Calculated properties

Q: What does HSE06 hybrid DFT give for V_Ge near the interface of Si0.75Ge0.25 grown pseudomorphically on Si(001) (4.9 Å into the Si0.75Ge0.25 from interface 1, at a site bonded to 1 Ge + 3 Si) (remark: one site in one model; one charge is only metastable; this method missed its lab check)?
A: The trap energy ET − Ev in Si0.75Ge0.25 band-edge reference, vertical transition +1 → 0 is 0.09 eV, the E_relax after vertical transition (+1 → 0) is 0.25 eV and the offset ΔQ of the potential energy minima in the configuration coordinate diagram, +1/0 is 5.0 amu^½ Å.

Q: What does HSE06 hybrid DFT give for interstitial H at the interface between SiO2 and Si0.75Ge0.25(001) strained to the Si lattice (2.0 Å into the amorphous SiO2 from interface 2, bonded to 1 O at charge +1, bonded to 1 H at charge -1) (remark: one site in one model; a metastable level; the defect moves or rebonds away from this site; its depth differs with its charge; this method missed its lab check)?
A: The trap energy ET − Ev in Si0.75Ge0.25 band-edge reference, vertical transition 0 → -1 is 0.89 eV, the E_relax after vertical transition (0 → -1) is 0.29 eV and the offset ΔQ of the potential energy minima in the configuration coordinate diagram, 0/-1 is 4.1 amu^½ Å.

Q: What does HSE06 hybrid DFT give for a Si dangling bond (backed by two Ge and one O) near the interface of HfO2/SiO2 on Si0.75Ge0.25(001) strained to Si (0.4 Å into the Si0.75Ge0.25 from interface 4, the lower (001) face of Si0.75Ge0.25 against SiO2) (remark: one site in one model; one charge is only metastable; this method failed its lab check on Si and SiC)?
A: The trap energy ET − Ev in Si0.75Ge0.25 band-edge reference, vertical transition +1 → 0 is 0.58 eV, the E_relax after vertical transition (+1 → 0) is 0.62 eV and the offset ΔQ of the potential energy minima in the configuration coordinate diagram, +1/0 is 3.8 amu^½ Å.